Computed values

the gas-phase addition MoO2(acac)2 + N2H4 → MoO(NH2NH)(acac)2(OH), acac: acetylacetonate / ωB97X-D3(BJ) / hydrogen–nitrogen distance across the broken bond in the product: 4.20 Å / product Mayer bond order for the broken hydrogen–nitrogen bond: 0.00 / product Mo-N bond length (bond formed by the reaction): 2.04 Å / Mo-N Mayer BO (bond formed, product): 1.70 / product H-O bond length (bond formed by the reaction): 0.97 Å / H-O Mayer BO (bond formed, product): 0.94